First-principles data

orthorhombic palladium monosilicide (PdSi) (No. 62), suspended 0.97 nm diameter [100]-oriented nanowire, wire stoichiometry Pd14Si14, 28 atoms in the 1D unit cell, temperature 300 K, axial current flow
functional: PBEsol + non-self-consistent spin-orbit coupling on rescaled r²SCAN geometries
remark: not checked against measurements; partly reconstructed from the ideal cut
ballistic conductance (Fermi level shifted by -0.2 eV): 2.31 G₀
ballistic conductance (Fermi level shifted by -0.1 eV): 3.42 G₀
ballistic conductance (Fermi level shifted by +0.1 eV): 3.04 G₀
ballistic conductance (Fermi level shifted by +0.2 eV): 3.95 G₀

cubic osmium monosilicide (OsSi) (No. 221), suspended 0.97 nm diameter [110]-oriented nanowire, wire stoichiometry Os12Si12, 24 atoms in the 1D unit cell, temperature 300 K, axial current flow
functional: PBEsol + non-self-consistent spin-orbit coupling on rescaled r²SCAN geometries
remark: not checked against measurements
ballistic conductance: 6.80 G₀
ballistic conductance per cross-sectional area: 0.719 ×10¹⁵ S/m²
ratio to the bulk's ballistic conductance per area: 2.10
ratio to the bulk's conductivity (at the same constant relaxation time): 0.983

hexagonal niobium disilicide (NbSi2) (No. 180), suspended 0.59 nm diameter [2-1-10]-oriented nanowire, wire stoichiometry Nb3Si6, 9 atoms in the 1D unit cell, temperature 300 K, axial current flow
functional: PBEsol + non-self-consistent spin-orbit coupling on rescaled r²SCAN geometries
remark: not checked against measurements; partly reconstructed from the ideal cut; functionals differ widely on its moments
ballistic conductance: 2.93 G₀
ballistic conductance per cross-sectional area: 0.835 ×10¹⁵ S/m²
ratio to the bulk's ballistic conductance per area: 2.32
ratio to the bulk's conductivity (at the same constant relaxation time): 2.02

tetragonal ditantalum silicide (Ta2Si) (No. 140), suspended 0.98 nm diameter [001]-oriented nanowire, wire stoichiometry Ta16Si8, 24 atoms in the 1D unit cell, temperature 300 K, axial current flow
functional: RPBE on rescaled r²SCAN geometries
remark: not checked against measurements; partly reconstructed from the ideal cut; functionals differ widely on its moments
ballistic conductance (Fermi level shifted by -0.2 eV): 3.04 G₀
ballistic conductance (Fermi level shifted by -0.1 eV): 2.71 G₀
ballistic conductance (Fermi level shifted by +0.1 eV): 2.94 G₀
ballistic conductance (Fermi level shifted by +0.2 eV): 2.81 G₀

cubic nickel (Ni) (No. 225), suspended 0.56 nm diameter [111]-oriented nanowire, periodic cell of 14 atoms, current parallel to the wire, at 300 K
functional: DFT (PBEsol)
remark: not checked against measurements; a lower magnetic state may have been missed
ballistic conductance (Fermi level shifted by -0.2 eV): 3.37 G₀
ballistic conductance (Fermi level shifted by -0.1 eV): 3.02 G₀
ballistic conductance (Fermi level shifted by +0.1 eV): 2.11 G₀
ballistic conductance (Fermi level shifted by +0.2 eV): 2.38 G₀

cubic OsAl (No. 221), suspended 0.96 nm diameter [100]-oriented nanowire, wire stoichiometry Al8Os8, 16 atoms in the 1D unit cell, temperature 300 K, axial current flow
functional: PBEsol on rescaled r²SCAN geometries
remark: not checked against measurements; partly reconstructed from the ideal cut
ballistic conductance: 11.2 G₀
ballistic conductance per cross-sectional area: 1.21 ×10¹⁵ S/m²
ratio to the bulk's ballistic conductance per area: 0.960
ratio to the bulk's conductivity (at the same constant relaxation time): 0.539

trigonal Pt2Al3 (No. 164), suspended 0.97 nm diameter [0001]-oriented nanowire, wire stoichiometry Al14Pt10, 24 atoms in the 1D unit cell, temperature 300 K, axial current flow
functional: PBEsol + non-self-consistent spin-orbit coupling on rescaled r²SCAN geometries
remark: not checked against measurements
ballistic conductance (Fermi level shifted by -0.2 eV): 4.16 G₀
ballistic conductance (Fermi level shifted by -0.1 eV): 3.65 G₀
ballistic conductance (Fermi level shifted by +0.1 eV): 4.03 G₀
ballistic conductance (Fermi level shifted by +0.2 eV): 4.52 G₀

cubic triniobium aluminide (Nb3Al) (No. 223), suspended 0.86 nm diameter [110]-oriented nanowire, wire stoichiometry Al6Nb18, 24 atoms in the 1D unit cell, temperature 300 K, axial current flow
functional: PBEsol on rescaled r²SCAN geometries
remark: not checked against measurements; functionals differ widely on its moments
ballistic conductance: 1.71 G₀
ballistic conductance per cross-sectional area: 0.235 ×10¹⁵ S/m²
ratio to the bulk's ballistic conductance per area: 0.236
ratio to the bulk's conductivity (at the same constant relaxation time): 0.0976
share of the ballistic conductance in the better-conducting spin channel: 50 %

tetragonal Os2Al3 (No. 139), suspended 0.75 nm diameter [100]-oriented nanowire, wire stoichiometry Al6Os4, 10 atoms in the 1D unit cell, temperature 300 K, axial current flow
functional: DFT (r2SCAN)
remark: not checked against measurements; magnetic here, unlike the bulk, perhaps spuriously; functionals differ widely on its moments; another spin state competes; another spin state is nearly tied, and may conduct very differently
ballistic conductance (Fermi level shifted by -0.2 eV): 5.09 G₀
ballistic conductance (Fermi level shifted by -0.1 eV): 4.09 G₀
ballistic conductance (Fermi level shifted by +0.1 eV): 3.61 G₀
ballistic conductance (Fermi level shifted by +0.2 eV): 3.95 G₀

hexagonal tantalum disilicide (TaSi2) (No. 180), suspended 1 nm diameter [0001]-oriented nanowire, wire stoichiometry Ta12Si24, 36 atoms in the 1D unit cell, temperature 300 K, axial current flow
functional: PBEsol + non-self-consistent spin-orbit coupling on rescaled r²SCAN geometries
remark: not checked against measurements; partly reconstructed from the ideal cut
ballistic conductance: 1.91 G₀
ballistic conductance per cross-sectional area: 0.187 ×10¹⁵ S/m²
ratio to the bulk's ballistic conductance per area: 0.556
ratio to the bulk's conductivity (at the same constant relaxation time): 0.167

orthorhombic dinickel silicide (Ni2Si) (No. 62), suspended 1.05 nm diameter [010]-oriented nanowire, wire stoichiometry Ni20Si10, 30 atoms in the 1D unit cell, temperature 300 K, axial current flow
functional: PBEsol on rescaled r²SCAN geometries
remark: not checked against measurements; functionals differ widely on its moments; its moments gain little, and may vanish with more k-points
ballistic conductance: 6.68 G₀
ballistic conductance per cross-sectional area: 0.600 ×10¹⁵ S/m²
ratio to the bulk's ballistic conductance per area: 0.909
ratio to the bulk's conductivity (at the same constant relaxation time): 0.553

trigonal tantalum heminitride (Ta2N) (No. 164), suspended 1.02 nm diameter [0001]-oriented nanowire, wire stoichiometry Ta20N10, 30 atoms in the 1D unit cell, temperature 300 K, axial current flow
functional: PBEsol on rescaled r²SCAN geometries
remark: not checked against measurements; functionals differ widely on its moments
ballistic conductance (Fermi level shifted by -0.2 eV): 3.80 G₀
ballistic conductance (Fermi level shifted by -0.1 eV): 3.01 G₀
ballistic conductance (Fermi level shifted by +0.1 eV): 2.85 G₀
ballistic conductance (Fermi level shifted by +0.2 eV): 2.55 G₀

hexagonal titanium (Ti) (No. 194), suspended 0.44 nm diameter [0001]-oriented nanowire, periodic cell of 4 atoms, current parallel to the wire, at 300 K
functional: PBEsol on rescaled r²SCAN geometries
remark: not checked against measurements; a lower magnetic state may have been missed
ballistic conductance: 1.50 G₀
ballistic conductance per cross-sectional area: 0.799 ×10¹⁵ S/m²
ratio to the bulk's ballistic conductance per area: 1.08
ratio to the bulk's conductivity (at the same constant relaxation time): 1.42
share of the ballistic conductance in the majority spin channel: 66 %

tetragonal Ru2Al3 (No. 139), suspended 0.77 nm diameter [110]-oriented nanowire, wire stoichiometry Al9Ru6, 15 atoms in the 1D unit cell, temperature 300 K, axial current flow
functional: RPBE on rescaled r²SCAN geometries
remark: not checked against measurements
ballistic conductance: 4.94 G₀
ballistic conductance per cross-sectional area: 0.802 ×10¹⁵ S/m²
ratio to the bulk's ballistic conductance per area: 1.60
ratio to the bulk's conductivity (at the same constant relaxation time): 1.59

AuAl2 (Fm-3m), free-standing 1.49 nm diameter [110] nanowire, 41 atoms per repeat, as Al27Au14, 300 K, current along the wire
functional: RPBE on rescaled r²SCAN geometries
remark: not checked against measurements; partly reconstructed from the ideal cut
ballistic conductance: 11.4 G₀
ballistic conductance per cross-sectional area: 0.493 ×10¹⁵ S/m²
ratio to the bulk's ballistic conductance per area: 0.706
ratio to the bulk's conductivity (at the same constant relaxation time): 0.485

Mo3Si (Pm-3n), free-standing 0.96 nm diameter [100] nanowire, 24 atoms per repeat, as Mo18Si6, 300 K, current along the wire
functional: RPBE on rescaled r²SCAN geometries
remark: not checked against measurements
ballistic conductance (Fermi level shifted by -0.2 eV): 6.96 G₀
ballistic conductance (Fermi level shifted by -0.1 eV): 7.20 G₀
ballistic conductance (Fermi level shifted by +0.1 eV): 6.74 G₀
ballistic conductance (Fermi level shifted by +0.2 eV): 7.75 G₀